{"compound": "2H-AlN", "system": "(10-10) plane strained biaxially by -0.8%", "method": "r²SCAN+D3(BJ)", "hole effective mass mh* harmonically averaged over directions [mₑ]": 0.688, "energy relative to the unstrained structure [meV atom⁻¹]": 1.780, "direction-averaged in-plane stress σip (positive for tension) [GPa]": -3.493}